DFT-PBEsol predicts that Ti2W2C3 [I4/mmm] (remark: without LO-TO splitting) has a highest phonon wavenumber at q = 0 (without LO–TO splitting) of 808 1/cm.

DFT (r2SCAN) predicts that monoclinic ordered ZnSe₀.₆Te₀.₄ [C2/m] has a ρ of 6.444 g cm⁻³, a ⟨d_NN⟩ of 2.592 Å, a lattice parameter along the a axis of 13.08 Å, a b lattice parameter of 3.818 Å, a c-axis length of 9.624 Å and a conventional unit-cell parameter β of 118.5 deg.

DFT (r2SCAN) gives cubic Cl6 Ir1 Na1 Rb2 [Fm-3m] a static relative permittivity of 7.0.

AM05 predicts that monoclinic Br4 Cs2 Fr3 H1 [C2/m] has an average electron effective mass of 0.61 m_0.

DFT (r2SCAN) predicts that Ag2Al2SSe3 [C2] (+2.4% uniaxial strain along [100]) (remark: without LO-TO splitting) has a highest phonon wavenumber at q = 0 (without LO–TO splitting) of 410 1/cm.

DFT (r2SCAN) predicts that Sc2TiC2 [C2/c] (remark: doubtful) has an intrinsic resistivity at 300 K of 60.4 μΩ-cm.

SOGGA predicts that orthorhombic Al1 Ni1 Zn1 [Imma] has a density of states N(E) averaged over approximately E_F ± 0.2 eV of 0.365 states/eV per atom.

DFT (r2SCAN) predicts that rhombohedral Ag1 Sc1 Se1 Te1 [R-3m] (external pressure of 1 GPa) has a static relative permittivity of 24.5.

hybrid DFT (HSE06) gives rhombohedral Cu3 S2 Sn2 [R-3m] a density of states N(E) averaged over approximately E_F ± 0.2 eV of 0.356 states/eV per atom.

DFT-PBEsol gives tetragonal Mg1 Sc1 Y1 [I4mm] a ⟨v_F⟩ of 1.800 10⁵ m/s, a direction-averaged ω_p of 2.642 eV, a ħω_p,ab of 2.956 eV, a Drude plasma energy ħω_p along the c axis of 1.863 eV, an orientationally averaged ρλ figure of merit of 14.07 10⁻¹⁶ Ω m² and a basal-plane ρλ of 11.33 10⁻¹⁶ Ω m².

PET-OMat-S (machine-learned potential) gives Ni3CuN [Pm-3m] an average volume per atom of 10.4 Å³/atom.

DFT (LDA) predicts that tetragonal In1 Ta3 [P4/mmm] has a lowest zone-centre optic mode frequency (negative when imaginary) of 110.3 1/cm.

DFT (r2SCAN) gives monoclinic In3 Se2 [C2/m] an average volume per atom of 27.0 Å³/atom.

hybrid DFT (HSE06) predicts that In2S3 [Imm2] (-1% uniaxial strain along [100]) has a calculated E_gap of 1.89 eV. When unstrained In2S3 (I41/amd) is measured, the band gap is 1.96 eV.

PBEsol+DMFT predicts that L12 TiIr₃ has a largest long-lived d-shell local moment in the paramagnetic state of 0.057 μ_B, a largest instantaneous d-shell moment m_inst of 1.565 μ_B and a m*/m_band of 1.015.

r2SCAN+D3(BJ) gives tetragonal Ag1 H4 N1 S4 W1 [I-4] a lowest zone-centre optic mode frequency (negative when imaginary) of -174.2 1/cm.

hybrid DFT (HSE06) predicts that Ge6MoWCo4 [I4/mmm] has a density of states N(E) averaged over approximately E_F ± 0.4 eV of 0.470 states/eV per atom.

r2SCAN+D3(BJ)-ATM+SOC predicts that monoclinic In2 La1 Zn1 [C2/m] has an average volume per atom of 24.9 Å³/atom.

hybrid DFT (HSE06) predicts that tetragonal Ca5 O1 Sb2 Te1 [P4/mmm] has a lowest zone-centre optic mode frequency (negative when imaginary) of 47.18 1/cm.

DFT (LDA) predicts that MnAu2Ga [Fm-3m] (-1.2% uniaxial strain along [110]) has a density of states N(E) averaged over approximately E_F ± 0.2 eV of 0.432 states/eV per atom, a ⟨v_F⟩ of 7.377 10⁵ m/s, a spin polarization ratio near the Fermi energy of -17.05 % and a largest local spin magnetic moment μ_spin of 3.671 μ_B.

r2SCAN+D3(BJ) predicts that monoclinic Ga2 In1 S2 Se1 [Cm] has an average volume per atom of 24.8 Å³/atom.

hybrid DFT (HSE06) gives CsTlCuAgBr3Cl [P1] an average volume per atom of 37.5 Å³/atom.

r2SCAN+D3(BJ) predicts that monoclinic Al1 Bi1 Se1 [P2₁/m] (uniaxially strained by -2.4% along [010]) has an average volume per atom of 29.6 Å³/atom.

DFT-PBEsol predicts that orthorhombic Al1 Mo1 V2 [Ama2] has an average volume per atom of 13.9 Å³/atom.

mBEEF gives spinel cadmium indate a formation energy from the elements of -1.67 eV atom⁻¹.

rev-vdW-DF2 gives AgLaYAl [F-43m] an average volume per atom of 26.2 Å³/atom.

WC predicts that Al6P5As [P-4m2] has an average volume per atom of 20.9 Å³/atom.

DFT (LDA) predicts that rhombohedral H6 La1 Rh1 [R-3m] has a harmonic average of the effective mass of holes over crystal directions of 0.384 m_0.

hybrid DFT (HSE06) gives tetragonal Ag3 La4 Zn1 [P4/mmm] (external pressure of 8 GPa) a density of states N(E) averaged over approximately E_F ± 0.2 eV of 0.813 states/eV per atom.

DFT-PBEsol predicts that orthorhombic Ag1 Cu1 Fr2 O4 [Amm2] (remark: without LO-TO splitting) has a highest phonon wavenumber at q = 0 (without LO–TO splitting) of 622 1/cm.

DFT-PBEsol gives MoIr3 [P63/mmc] a lowest zone-centre optic mode frequency (negative when imaginary) of 105.1 1/cm.

DFT (r2SCAN) predicts that monoclinic Cd2 Hg2 Se3 Te1 [Pm] (under biaxial strain of +1.5% in the (100) plane, other dimensions fixed) has a lowest zone-centre optic mode frequency (negative when imaginary) of 19.89 1/cm.